Computed values

- Sc6As2Te3S (C2/m): r2SCAN bulk elastic modulus 80 GPa
- Sr₁₂Mn₆O₂₃ (P1̄): r2SCAN+U bulk elastic modulus 126 GPa
- RhPt5Zn4 (P4/mmm): r2SCAN bulk elastic modulus 208 GPa
- sodium yttrium pyrophosphate (NaYP₂O₇) (P2₁): r2SCAN bulk elastic modulus 36 GPa